LAK on r2SCAN geometries run on amorphous InGaZnO4 quenched at 270 K/ps, O atom (bonded to 2 In and 1 Ga; 2.98 Å from the defect) at an O vacancy holding two H (charge 0; as two H on metals; the missing O was bonded to 2 In, 1 Ga and 1 Zn; nearest metals Ga at 1.8 Å, In at 2.2 Å, In at 2.3 Å, Zn at 2.3 Å and In at 3.6 Å) (remark: such values missed their lab check; a learned potential made the glass) finished: oxygen-17 quadrupolar coupling C_Q = 4.74 MHz